Simulation summary

formula; case; functional; remark; quadrupole coupling C_Q of ¹⁷O [MHz]
underdense amorphous InGaZnO₄ of density 5.24 g/cm³; "O atom (bonded to 2 In and 1 Ga; 2.02 Å from the defect) at an O vacancy (charge +2; the missing O was bonded to 1 In, 1 Ga and 1 Zn; nearest metals In at 2.2 Å, Zn at 2.2 Å, Ga at 2.8 Å, Zn at 3.1 Å and In at 3.5 Å)"; LAK on r²SCAN geometries; "such values missed their lab check; a learned potential made the glass; includes a lasting rearrangement of the glass"; 5.48